Computed values

compound; case; theory; remark; result
the aqueous reaction SiF3(Si(GeH3)(SiH3)2) + H2O → SiF3(OH) + SiH(GeH3)(SiH3)2; undissociated molecules at 1 mol/L in pure water, no explicit solvent; ωB97M-V/SMD//B3LYP-D4; checked against only a few measurements; "reaction free energy at 25 °C -104.2 kJ/mol; E_el(products) − E_el(reactants) -82.4 kJ/mol"
transformation of HF plus Si(OH)₃(SiF₃) into SiHF₃ plus SiF(OH)₃ under aqueous conditions; pure water as a continuum only, non-dissociated solutes at 1 mol/L; DLPNO-CCSD(T)/CBS//B3LYP-D4 plus ωB97M-V/SMD solvation; "checked against only a few measurements; the continuum hydrates HF too weakly"; reaction free energy at 25 °C -173.7 kJ/mol
the aqueous reaction NH2OH + Ge(OH)(SiH3)3 → Ge(OH)(ONH2)(SiH3)2 + SiH4; undissociated molecules at 1 mol/L in pure water, no explicit solvent; ωB97M-V/SMD//B3LYP-D4; checked against only a few measurements; "reaction free energy at 25 °C -20.6 kJ/mol; E_el(products) − E_el(reactants) -15.9 kJ/mol"
the aqueous reaction CH3C(O)OOH + SiF3(SiH2CH3) → CH3COOH + SiF3(OSiH2CH3); undissociated molecules at 1 mol/L in pure water, no explicit solvent; ωB97M-V/SMD//B3LYP-D4; checked against only a few measurements; "reaction free energy at 25 °C -548.9 kJ/mol; E_el(products) − E_el(reactants) -557.1 kJ/mol"
aqueous reaction H2O + H10Si5 (SMILES [SiH2]1[SiH2][SiH2][SiH2][SiH2]1) → SiH2(OH)(SiH2SiH2SiH2SiH3); pure water as a continuum only, non-dissociated solutes at 1 mol/L; ωB97M-V/SMD//B3LYP-D4; checked against only a few measurements; "reaction free energy at 25 °C -53.0 kJ/mol; E_el(products) − E_el(reactants) -76.7 kJ/mol"
aqueous reaction H15FSi10 (SMILES F[Si]12[SiH2][SiH]3[SiH2][SiH]([SiH2][SiH]([SiH2]3)[SiH2]1)[SiH2]2) + NH2OH → H18FNOSi10 (SMILES NO[Si]1(F)[SiH2][SiH]2[SiH2][SiH]([SiH3])[SiH2][SiH]([SiH2]2)[SiH2]1); pure water as a continuum only, non-dissociated solutes at 1 mol/L; PBE0-D3(BJ)/SMD//B3LYP-D4; checked against only a few measurements; reaction free energy at 25 °C -31.6 kJ/mol
transformation of H₂O plus Si(OH)(GeH₃)₂(SiH₃) into Si(OH)₂(GeH₃)(SiH₃) plus GeH₄ under aqueous conditions; pure water as a continuum only, non-dissociated solutes at 1 mol/L; PBE0-D3(BJ)/SMD//B3LYP-D4; checked against only a few measurements; reaction free energy at 25 °C -67.0 kJ/mol
solution-phase reaction HF + Al(OH)₂(NHAlCl₂(H₂O))(H₂O) → Al(OH)₂(NH₂)(H₂O) + AlFCl₂(H₂O) (H2O solvent); pure water as a continuum only, non-dissociated solutes at 1 mol/L; ωB97M-V/SMD//B3LYP-D4; "checked against only a few measurements; the continuum hydrates HF too weakly"; "reaction free energy at 25 °C -78.8 kJ/mol; E_el(products) − E_el(reactants) -64.0 kJ/mol"
transformation of HCl plus Hf(OH)₃(NHHfF₃) into HfF₃Cl plus Hf(OH)₃(NH₂) under aqueous conditions; pure water as a continuum only, non-dissociated solutes at 1 mol/L; ωB97M-V/C-PCM//B3LYP-D4; checked against only a few measurements; reaction free energy at 25 °C -71.3 kJ/mol
aqueous reaction SiF3(CH=CH2) + HF → CH2(=CH2) + SiF4; pure water as a continuum only, non-dissociated solutes at 1 mol/L; PBE0-D3(BJ)/SMD//B3LYP-D4; "checked against only a few measurements; the continuum hydrates HF too weakly"; reaction free energy at 25 °C -96.5 kJ/mol
the aqueous reaction H3PO4 + H4O7Si4 (SMILES O[Si]12O[SiH]3O[SiH](O[SiH](O3)O1)O2) → H7O11PSi4 (SMILES O=P(O)(O)O[Si]1(O)O[SiH]2O[SiH](O)O[SiH](O2)O1); undissociated molecules at 1 mol/L in pure water, no explicit solvent; r2SCAN-D4/SMD//B3LYP-D4; checked against only a few measurements; reaction free energy at 25 °C -57.9 kJ/mol
transformation of H₂O₂ plus Al(OH)₂(NH₂)(H₂O) into Al(OH)₂(ONH₂)(H₂O) plus H₂O under aqueous conditions; pure water as a continuum only, non-dissociated solutes at 1 mol/L; r2SCAN-D4/SMD//B3LYP-D4; checked against only a few measurements; reaction free energy at 25 °C -90.1 kJ/mol
the aqueous reaction H2O2 + Si(OH)2(NHSiH3)(CH2SiH3) → SiH3(NH2) + Si(OH)2(OOH)(CH2SiH3); undissociated molecules at 1 mol/L in pure water, no explicit solvent; DLPNO-CCSD(T)/CBS//B3LYP-D4 plus ωB97M-V/SMD solvation; checked against only a few measurements; reaction free energy at 25 °C -15.8 kJ/mol
aqueous reaction H2O2 + Si(OH)3(OSi(OH)2(NHSiH3)) → SiH3(NH2) + Si(OH)2(OOH)(OSi(OH)3); pure water as a continuum only, non-dissociated solutes at 1 mol/L; r2SCAN-D4/SMD//B3LYP-D4; checked against only a few measurements; reaction free energy at 25 °C -18.4 kJ/mol
the aqueous reaction HF + Si(OH)3(Si(GeH3)3) → SiF(OH)3 + SiH(GeH3)3; undissociated molecules at 1 mol/L in pure water, no explicit solvent; r2SCAN-D4/SMD//B3LYP-D4; "checked against only a few measurements; the continuum hydrates HF too weakly"; reaction free energy at 25 °C -146.4 kJ/mol